Calculated properties

Formula	Symmetry	Case	Method	Remark	Result
cleavage of Si-O in Si(OH)3-OB(OH)2 (cluster model for borosilicate glass) by 2 × HF, in water	-	3 further explicit waters, etchant at 1 mol/L, its parts already together, associative path	LC-ωPBE-D3(BJ)/SMD//B3LYP-D4	this method missed its lab check; in ωB97M-V/SMD it lies below a neighboring minimum, so is no barrier from that side	relative free energy of the second transition structure (H transfer) at 25 °C, with the sum of the isolated reactants set to zero 32.9 kJ mol⁻¹
reaction Ru(C2H5)Cp(CO)2* → Ru(cyclo[CCHCHCHCH])(C2H5)(CO)2* + H* on Ru(10-15) precovered with 4.1 C2H5 per nm²	-	1.69 nm² cell	rev-vdW-DF2	this method missed its lab check on clean surfaces' barriers; the barrier may be far too high, as the path may not begin at the reactant's lowest pose; it binds differently on the clean surface	ΔETS relative to the clean surface (gas-phase reference for both) 1.77 eV
α-cristobalite SiO2(101) with 4.9 F per nm²	-	one impact of a neutral 50 eV Ar atom, incident along the normal, on a line that passes 0.67 Å from F 0.9 Å above the top and 1.21 Å from Si 0.6 Å below the top, slab at 0 K, at the moment of the greatest force on the projectile	r²SCAN molecular dynamics	one trajectory, not a mean	total force on the impinging particle 45.5 eV/Å; separation between the projectile and its nearest F neighbour 1.40 Å; vertical distance of the projectile below the host's top atom (negative above it) -1.82 Å; projectile kinetic energy 27.37 eV
first saddle point along the reaction coordinate for In–As cleavage by OH⁻ in water (InAs modeled as an In(OH)2(H2O)-AsH2 cluster)	-	no further explicit waters, etchant at 1 mol/L, hydrolysis; at this point: In-O forms and In-As breaks	ωB97M-V/SMD//B3LYP-D4	-	Wiberg bond index (WBI) for the In-As bond to the departing group 0.14; intrinsic atomic orbital (IAO) charge on the In center 1.57 e; q_IAO(leaving As) -0.60 e; WBI of the forming In–O bond 0.28
subsurface O (interstitial) at stepped Ir(211)	-	the most weakly bound atom of an adsorbed layer of 5.5 O atoms/nm² (4 per cell), with the others left on the surface, most stable site up to 2.15 Å deep	RPBE on rescaled rev-vdW-DF2 geometries	the same calculation in rev-vdW-DF2 missed its lab check on pure metals	energy relative to adsorbed O 2.25 eV
diffusion of scandium in bulk rhodium	-	-	DFT (PBEsol)	the same calculation in r2SCAN missed its lab check	Em of the Sc–vacancy complex on Rh sites 1.93 eV
ZrC	Fm-3m	one added atom of antimony, having taken the site of one C, which it pushed off	DFT (r2SCAN)	-	q_Bader(Sb) -0.96 e; atomic magnetic moment of antimony 0 μ_B; relaxation volume 33.1 Å3; closest Sb-Zr contact 2.61 Å; closest Sb-C contact 2.75 Å
amorphous In-Ga-Zn oxide (In:Ga:Zn = 3:2:1)	-	O atom (bonded to 2 Ga and 1 Zn; to 1 In, 2 Ga and 1 Zn without the defect; 3.46 Å from the defect) at interstitial H (charge -1; as a hydroxyl; nearest metals Ga at 2.5 Å, In at 2.6 Å, Zn at 2.6 Å, Zn at 3.0 Å and In at 3.1 Å)	LAK on r²SCAN geometries	such values missed their lab check; a learned potential made the glass; it may ionize in a larger cell; metals trap two of the electrons, and in HSE06 such forms are almost never as stable as charge +1; includes a lasting rearrangement of the glass	¹⁷O QCC (C_Q) 3.09 MHz
reaction Mo((CH3)3CN)2(N(CH3)2)2* → Mo((CH3)3CN)2(CH3NCH2)(N(CH3)2)* + H* on Mo(110) precovered with 14.3 Al per nm²	-	1.75 nm² cell	optB88-vdW//rev-vdW-DF2	the same calculation in rev-vdW-DF2 missed its lab check on clean surfaces' barriers	Ea from the adsorbed reactant 1.21 eV; ETS relative to the gas-phase reactant -1.00 eV; ΔETS relative to the clean surface (gas-phase reference for both) 3.19 eV
amorphous mixed oxide of indium, gallium and zinc in the atomic proportions 1:1:4	-	O atom (neighbours Ga at 1.91 Å (which has 4 O), Ga at 1.98 Å (4 O), Zn at 2.03 Å (4 O), In at 2.29 Å (5 O); 3.05 Å from the defect) at an O vacancy (charge +2; the missing O was bonded to 2 In and 2 Zn; nearest metals Zn at 2.2 Å, Zn at 2.2 Å, Ga at 2.7 Å, In at 2.8 Å and In at 2.9 Å), 1 eV broadening, energy scale calibrated to ZnO's measured peak	r²SCAN with half a core hole	not checked against measurements; a learned potential made the glass	O K-edge absorption cross section at the 1st of 3 peaks 1.16 Mb; O K-edge XANES peak height (absolute cross section, 2nd of 3 peaks) 0.90 Mb; O K-edge absorption cross section at the 3rd of 3 peaks 0.97 Mb
fluorinated monoclinic HfO2(001), with 7.6 bridging F per nm²	-	surface Hf atom (bonded to 4 O and 2 F, and to F of the adsorbate; 1.1 Å below the adsorbate-free surface's top heavy atom) beside intact adsorbed hexafluoroacetylacetone (enol), coverage 0.95 per nm²	HSE06 ΔSCF on r²SCAN+rVV10 geometries	its lab check passed, but had no case like this; one of several forms of this termination; the surface is metastable, as it has a lower form; its calibration, in a metal, may not carry over; at best metastable, as a reacted form is lower; less sure for a transition metal in a compound	Hf 4f7/2 binding energy (referenced to the vacuum level of the adsorbate-free surface, calibrated to one measured line) 23.42 eV
InAlP2 (P-4m2) with Sn on 3.12% of the In sites (3.4×10²⁰ cm⁻³)	-	ordered alloy, periodic array of neutral dopants, at the undoped r2SCAN lattice, no spin-orbit coupling	TASK on r²SCAN geometries	not checked against measurements; its carriers are neither clearly free nor bound	net magnetisation per impurity atom 0.43 μ_B; local magnetic moment of Sn 0.07 μ_B; magnetic moment on the neighbours of Sn 0.13 μ_B
Ru2Al3	I4/mmm	free-standing 0.75 nm diameter [100] nanowire, 10 atoms per repeat, as Al6Ru4	RPBE on rescaled r²SCAN geometries	functionals differ widely on its moments	N(EF) 0.933 states/(eV atom)
beta-Si3N4	P6_3/m	Hf at the Si position paired with interstitial O, charge 0, atom: Hf with 5 N at 1.99 to 2.77 Å and 1 O at 2.03 Å, part of the defect	r²SCAN ΔSCF	such values missed their lab check, which had only other elements; the frozen core may make Hf's shifts 10 to 20% too large	ΔEB(Hf 4f) relative to Hf_Si (q = 0) -0.04 eV; initial-state contribution to the Hf 4f core-level shift relative to substitutional Hf on the Si site in charge state 0 -0.02 eV; final-state contribution to the Hf 4f core-level shift relative to Hf on the Si site in charge state 0 -0.02 eV
the gas-phase dissociative electron attachment e⁻ + Al(OH)(Me-amd)2 → Al(Me-amd)2⁻ (rearranged) + OH	-	Me-amd: N,N'-dimethylacetamidinato	B2GP-PLYP-D3(BJ)//ωB97X-D3(BJ)	not checked against measurements	Eth (thermochemical, 0 K) 5.42 eV
the gas-phase oxidative addition Co(CO)3 + Cl2 → CoCl2(CO)3	-	-	PW6B95-D3(BJ)//ωB97X-D3(BJ)	the same calculation in ωB97M-V missed its lab check on transition metals' reaction enthalpies; the path may end in a higher isomer of the product	ΔHr(T = 298 K) -281.7 kJ mol⁻¹
InGaZnO4 in a low-density amorphous state at 5.24 g/cm³	-	O atom (neighbours Ga at 1.89 Å (which has 5 O), In at 2.16 Å (5 O), In at 2.26 Å (5 O), In at 2.26 Å (6 O)), defect-free, quenched sample 6, 1 eV broadening, energy scale calibrated to ZnO's measured peak	r²SCAN with half a core hole	not checked against measurements; a learned potential made the glass	O K-edge absorption cross section at the 1st of 2 peaks 0.95 Mb; O K-edge XANES peak height (absolute cross section, 2nd of 2 peaks) 1.17 Mb
SiC	P6_3mc	vanadium on the silicon sublattice at the Si core of a basal 90° Shockley partial, 4H polytype, Burgers vector 1/3⟨1-100⟩, line along ⟨11-20⟩, glide plane (0001), core structure: glide set, with the single-period reconstruction, one defect per 12.3 Å of line	DFT (r2SCAN)	this method missed its lab check in Si	defect–dislocation interaction energy at defect charge q = 0, with attraction counted as positive 1.03 eV; defect–dislocation interaction energy at defect charge q = +1, with attraction counted as positive 0.84 eV; defect–dislocation interaction energy at defect charge q = -1, with attraction counted as positive 1.04 eV
vacancy on the Si site near the interface of HfO2/SiO2 on Si0.75Ge0.25(001) pseudomorphic to Si	-	4.5 Å into the Si0.75Ge0.25 from interface 4, the lower (001) face of Si0.75Ge0.25 against SiO2, at a site bonded to 1 Ge + 3 Si	hybrid DFT (HSE06)	one site in one model; includes a wider rearrangement of the stack; not converged with the cell's size; this method missed its lab check	0/-1 CTL relative to the Si0.75Ge0.25 VBM 0.34 eV; Ec − E(0/-1), Si0.75Ge0.25 0.58 eV; defect level (0/-1) above EV of a-HfO2 3.83 eV; depth of the (0/-1) defect level below the conduction band edge of amorphous HfO2 1.73 eV; defect level (0/-1) above EV of a-SiO2 4.39 eV; depth of the (0/-1) defect level below the conduction band edge of amorphous SiO2 3.08 eV
amorphous Ga-Zn mixed oxide with a molar Ga-to-Zn ratio of 1:1	-	O atom (bonded to 3 Ga; 3.24 Å from the defect) at an O vacancy with one H 2.8 Å away (charge -1; as H on metal; the missing O was bonded to 2 Ga and 1 Zn; the metals nearest to the vacant site are Ga at 1.5 Å, Zn at 1.9 Å, Ga at 2.1 Å, Zn at 3.3 Å and Ga at 3.4 Å)	DFT (r2SCAN)	not checked against measurements; a learned potential made the glass; metals trap two of the electrons; without the cell's charged background, about 0.2 eV higher per unit of positive charge; with the core hole its sign may differ	O 1s binding energy shift in the initial-state approximation, relative to the O mean in the pristine film 0.10 eV; O 1s binding energy shift without final-state effects, relative to the same atom in the absence of the defect -0.15 eV
polar orthorhombic (Pca21) ZrO2	-	(011) film at 0% biaxial strain, uniform polarization reversal through the tetragonal structure	DFT (PBEsol)	not checked against measurements	ferroelectric switching barrier 43.2 meV per formula unit; Ps along c (ΔP/2) 54.5 μC/cm²
(NH2 + H)/Si(100)-(2×1) with one pair on every dimer and all pairs oriented alike along the row	-	band of the wag of NH2 bonded to Si (4 modes per cell) at the reacting site before the step N-H* + HfCl4 → N-HfCl3* + HCl, 1.2 nm² cell	DFT (PBEsol)	not checked against measurements; rough, from few k-points	per-cell infrared absorption intensity summed over x and y in the surface plane 890 km/mol
TiN(001)/a-SiO2/TiN(001) stack with 1.7 extra O atoms per nm²	-	Ti atom (bonded to 5 N at 2.11 to 2.16 Å and 1 Si at 2.78 Å; 1.9 Å from the defect's centre; in the electrode's outer plane) at an O vacancy (1.9 Å into the amorphous SiO2 from the electrode's outer plane) in a stack	DFT (r2SCAN)	one small model of the interface	net atomic charge of Ti from Bader analysis of the ground state 1.85 e
aqueous-phase reaction Si(CH2CH2CF3)(OH)2-OSiH3 + HF + H3O⁺ breaking the Si-O bond (cluster model of a low-k film or silane monolayer)	-	3 further explicit waters, etchant at 1 mol/L, its parts already together, associative path	LC-ωPBE-D3(BJ)/SMD//B3LYP-D4	this method missed its lab check; in ωB97M-V/SMD it lies below a neighboring minimum, so is no barrier from that side	G(TS3, H transfer) − G(isolated reactants) at 25 °C 49.3 kJ mol⁻¹